DFT results

When phenylphosphonic acid adsorbed on methylated amorphous SiO₂ with 2.8 Si-CH₃/nm² and 1.4 OH/nm² (model of SiOCH) (1.45 nm² cell) is calculated with transition-state theory on rev-vdW-DF2//r2SCAN+rVV10 (remark: not checked against measurements; one patch of a glass that a learned potential made; the slab may have a lower form), the Arrhenius activation energy of molecular desorption (250 °C) is 1.23 eV, the log10 of the rate constant of molecular desorption in s⁻¹ (150 °C) is 4.6, the log10 of the rate constant of molecular desorption in s⁻¹ (250 °C) is 7.4, the log10 of the rate constant of molecular desorption in s⁻¹ (350 °C) is 9.3 and the log10 of the rate constant of molecular desorption in s⁻¹ (450 °C) is 10.6.
We ran transition-state theory on rev-vdW-DF2//r2SCAN+rVV10 on tetrakis(dimethylamido)hafnium adsorbed on a full inhibitor layer of 1,3-dimethylimidazol-2-ylidene (bound by IMe → C5H7N2* + ½ H2; 3.4 per nm²), less one molecule per cell, on bare W(110) surface (1.48 nm² cell) (remark: not checked against measurements; with estimated vibrations) and found that its Arrhenius activation energy of molecular desorption (250 °C) is 0.74 eV, its log10 of the rate constant of molecular desorption in s⁻¹ (150 °C) is 10.3, its log10 of the rate constant of molecular desorption in s⁻¹ (250 °C) is 12.0 and its log10 of the rate constant of molecular desorption in s⁻¹ (350 °C) is 13.1.
When tricarbonyl(trimethylenemethane)ruthenium adsorbed on a full inhibitor layer of 3-hexyne (bound by hexyne + H* → C6H11*; 2.5 per nm²) on amorphous HfO₂ with 6.7×10¹⁴ OH/cm² (1.19 nm² cell) is calculated with transition-state theory on optB88-vdW//r2SCAN+rVV10 (remark: not checked against measurements; one patch of a glass that a learned potential made; with estimated vibrations), the Arrhenius activation energy of molecular desorption (250 °C) is 0.68 eV, the log10 of the rate constant of molecular desorption in s⁻¹ (150 °C) is 9.5, the log10 of the rate constant of molecular desorption in s⁻¹ (250 °C) is 11.1 and the log10 of the rate constant of molecular desorption in s⁻¹ (350 °C) is 12.1.
We ran transition-state theory on optB88-vdW//r2SCAN+rVV10 on bis(2,4-dimethylpentadienyl)ruthenium adsorbed on a full inhibitor layer of aniline (bound by aniline → C6H6N* + ½ H2; 1.9 per nm²), less one molecule per cell, on bare Ru(0001) (1.57 nm² cell) (remark: not checked against measurements; with estimated vibrations) and found that its Arrhenius activation energy of molecular desorption (250 °C) is 2.09 eV, its log10 of the rate constant of molecular desorption in s⁻¹ (150 °C) is -5.3, its log10 of the rate constant of molecular desorption in s⁻¹ (250 °C) is -0.5 and its log10 of the rate constant of molecular desorption in s⁻¹ (350 °C) is 2.7.
We ran transition-state theory on optB88-vdW//r2SCAN+rVV10 on bis(2,4-dimethylpentadienyl)ruthenium adsorbed on amorphous Si₃N₄, surface groups: 4.3 NH₂/nm² + 4.3 NH/nm² (1.16 nm² cell) (remark: not checked against measurements; one patch of a glass that a learned potential made; the slab has a lower form) and found that its Arrhenius activation energy of molecular desorption (250 °C) is 0.91 eV, its log10 of the rate constant of molecular desorption in s⁻¹ (150 °C) is 6.8, its log10 of the rate constant of molecular desorption in s⁻¹ (250 °C) is 8.9, its log10 of the rate constant of molecular desorption in s⁻¹ (350 °C) is 10.3 and its log10 of the rate constant of molecular desorption in s⁻¹ (450 °C) is 11.3.
We ran transition-state theory on optB88-vdW//r2SCAN+rVV10 on RuO4 adsorbed on TiN(111) covered by a complete O layer continuing the N sublattice, with H on one third of the O atoms (0.93 nm² cell) (remark: not checked against measurements; includes a rearrangement of the surface) and found that its Arrhenius activation energy of molecular desorption (250 °C) is 3.10 eV, its log10 of the rate constant of molecular desorption in s⁻¹ (150 °C) is -20.6, its log10 of the rate constant of molecular desorption in s⁻¹ (250 °C) is -13.5, its log10 of the rate constant of molecular desorption in s⁻¹ (350 °C) is -8.8 and its log10 of the rate constant of molecular desorption in s⁻¹ (450 °C) is -5.3.
We ran transition-state theory on r2SCAN+rVV10 on H2 adsorbed on a full inhibitor layer of butanethiol (bound by BuSH + OH* → C4H9S* + H2O; 2.7 per nm²) on amorphous TiO₂ with 4.1×10¹⁴ OH/cm² (1.46 nm² cell) (remark: this method missed its lab check on layers' densities and losses; one patch of a glass that a learned potential made) and found that its Arrhenius activation energy of molecular desorption (250 °C) is 0.01 eV, its log10 of the prefactor of molecular desorption in s⁻¹ (250 °C) is 12.9, its log10 of the rate constant of molecular desorption in s⁻¹ (150 °C) is 12.8, its log10 of the rate constant of molecular desorption in s⁻¹ (250 °C) is 12.8, its log10 of the rate constant of molecular desorption in s⁻¹ (350 °C) is 12.8 and its log10 of the rate constant of molecular desorption in s⁻¹ (450 °C) is 12.8.
We ran transition-state theory on HSE06-D3(BJ)//r2SCAN+rVV10 on MoCl5 adsorbed on Cu₂O(100) with 5.6×10¹⁴ cm⁻² bridging OH (copper native oxide model) (1.43 nm² cell) (remark: not checked against measurements; an electron probably moves on adsorption; includes a rearrangement of the surface; its electronic state is in doubt) and found that its Arrhenius activation energy of molecular desorption (250 °C) is 2.50 eV, its log10 of the rate constant of molecular desorption in s⁻¹ (150 °C) is -12.2, its log10 of the rate constant of molecular desorption in s⁻¹ (250 °C) is -6.5, its log10 of the rate constant of molecular desorption in s⁻¹ (350 °C) is -2.7 and its log10 of the rate constant of molecular desorption in s⁻¹ (450 °C) is 0.1.
We ran transition-state theory on r2SCAN+rVV10 on MoCl5 adsorbed on a full inhibitor layer of trimethoxy(propyl)silane (bound by Si(nPr)(OMe)3 → SiC5H13O2* + CH2O* + ½ H2; 2.0 per nm²) on bare Mo(110) (1.54 nm² cell) (remark: not checked against measurements; the adsorbed precursor is ionized, so this holds only at about one per cell; with estimated vibrations) and found that its Arrhenius activation energy of molecular desorption (400 °C) is 2.07 eV, its log10 of the prefactor of molecular desorption in s⁻¹ (400 °C) is 16.8, its log10 of the rate constant of molecular desorption in s⁻¹ (250 °C) is -3.1, its log10 of the rate constant of molecular desorption in s⁻¹ (400 °C) is 1.4 and its log10 of the rate constant of molecular desorption in s⁻¹ (550 °C) is 4.2.
When W(CO)6 adsorbed on a full inhibitor layer of aniline (bound by aniline + OH* → C6H6N* + H2O; 4.5 per nm²), less one molecule per cell, on amorphous Al₂O₃ with 7.2×10¹⁴ OH/cm² (1.11 nm² cell) is calculated with transition-state theory on HSE06-D3(BJ)//r2SCAN+rVV10 (remark: not checked against measurements; one patch of a glass that a learned potential made; the slab has a lower form; with estimated vibrations), the Arrhenius activation energy of molecular desorption (250 °C) is 0.49 eV, the log10 of the rate constant of molecular desorption in s⁻¹ (150 °C) is 10.7, the log10 of the rate constant of molecular desorption in s⁻¹ (250 °C) is 11.9 and the log10 of the rate constant of molecular desorption in s⁻¹ (350 °C) is 12.6.
When tricarbonyl(trimethylenemethane)ruthenium adsorbed on a full inhibitor layer of (dimethylamino)trimethylsilane (bound by SiMe3(NMe2) + H* → SiC3H9* + C2H7N; 2.7 per nm²), less one molecule per cell, on a-WO₃ surface (4.1 OH nm⁻²) representing the native oxide of tungsten (1.46 nm² cell) is calculated with transition-state theory on rev-vdW-DF2//r2SCAN+rVV10 (remark: not checked against measurements; one patch of a glass that a learned potential made; with estimated vibrations), the Arrhenius activation energy of molecular desorption (250 °C) is 0.52 eV, the log10 of the rate constant of molecular desorption in s⁻¹ (150 °C) is 11.3 and the log10 of the rate constant of molecular desorption in s⁻¹ (250 °C) is 12.5.
When bis(hexafluoroacetylacetonato)copper adsorbed on bare Cu(111) surface (1.48 nm² cell) is calculated with transition-state theory on r2SCAN+rVV10 (remark: a lower, reacted state exists; the adsorbed molecule has a nearly broken bond), the Arrhenius activation energy of molecular desorption (250 °C) is 1.87 eV, the log10 of the prefactor of molecular desorption in s⁻¹ (250 °C) is 16.6, the log10 of the rate constant of molecular desorption in s⁻¹ (150 °C) is -5.7, the log10 of the rate constant of molecular desorption in s⁻¹ (250 °C) is -1.5, the log10 of the rate constant of molecular desorption in s⁻¹ (350 °C) is 1.4 and the log10 of the rate constant of molecular desorption in s⁻¹ (450 °C) is 3.5.
When tetrakis(dimethylamido)hafnium adsorbed on a full inhibitor layer of aniline (bound by aniline → C6H6N* + ½ H2; 2.0 per nm²), less one molecule per cell, on bare Co(0001) surface (1.47 nm² cell) is calculated with transition-state theory on optB88-vdW//r2SCAN+rVV10 (remark: not checked against measurements; it binds more strongly between the inhibitors; rates may be too high at low temperature; with estimated vibrations), the Arrhenius activation energy of molecular desorption (250 °C) is 1.23 eV, the log10 of the rate constant of molecular desorption in s⁻¹ (150 °C) is 4.4, the log10 of the rate constant of molecular desorption in s⁻¹ (250 °C) is 7.3 and the log10 of the rate constant of molecular desorption in s⁻¹ (350 °C) is 9.2.